MnCo$_{3}$Pt$_{2}$Ni$_{2}$ in #115, at 4 GPa; DFT-LDA; density of states within about 0.2 eV of the Fermi level: 1.302 states/eV per atom; spin polarisation near the Fermi level: -9.15 %; largest spin moment on one atom: 2.854 μB
CdCoF$_{5}$ in #71, +3.6% shear strain between [010] and [001]; DFT (PBEsol); density of states within about 0.2 eV of the Fermi level: 0.685 states/eV per atom; largest spin moment on one atom: 2.978 μB; energy relative to the unstrained cell: 0.232 meV/atom; shear stress: 0.252 GPa
Zr$_{2}$NbRh$_{2}$ in #71; r2SCAN meta-GGA; density of states within about 0.2 eV of the Fermi level: 0.847 states/eV per atom; shear modulus (Hill average): 38.70 GPa; Young's modulus (Hill average): 107.8 GPa; Poisson's ratio (Hill average): 0.393; longitudinal speed of sound in a polycrystal: 5.088 km/s; transverse speed of sound in a polycrystal: 2.139 km/s
MgAg$_{5}$ in #189; HSE12; density of states within about 0.2 eV of the Fermi level: 0.222 states/eV per atom
NbHfCN in #160; DFT (PBEsol); density of states within about 0.2 eV of the Fermi level: 0.324 states/eV per atom; mean Fermi velocity: 6.817 10⁵ m/s
WTe2 in P63mc, on the lattice of PtTe2; r²SCAN+rVV10 (remark: doubtful: the average over energy may be far from the value at the Fermi level itself, and can even change the other way); density of states within about 0.2 eV of the Fermi level: 0.636 states/eV per atom
VMn2Ge in P4/mmm, +1.2% biaxial strain in the (100) plane; LDA+SOC; density of states within about 0.2 eV of the Fermi level: 0.894 states/eV per atom; largest spin moment on one atom: 0.550 μB; largest orbital moment on one atom, in size: 0.010 μB
SrCaAsN in #63; DFT (PBEsol); density of states within about 0.2 eV of the Fermi level: 0.374 states/eV per atom
Au3Ga3Se4Te2, sheet, on the lattice of In3Ga3Se4Te2; DFT-LDA; density of states within about 0.2 eV of the Fermi level: 0.314 states/eV per atom
VPt2S6 in P-3m1; rev-vdW-DF2; density of states within about 0.2 eV of the Fermi level: 0.290 states/eV per atom; spin polarisation near the Fermi level: 71.31 %; largest spin moment on one atom: 1.211 μB
Al3NiCu2 in P4mm; DFT-LDA; density of states within about 0.2 eV of the Fermi level: 0.189 states/eV per atom
half-Heusler ErNiSb; WC; density of states within about 0.2 eV of the Fermi level: 2.569 states/eV per atom; mean Fermi velocity: 0.503 10⁵ m/s; spin polarisation near the Fermi level: -93.02 %; largest spin moment on one atom: 2.666 μB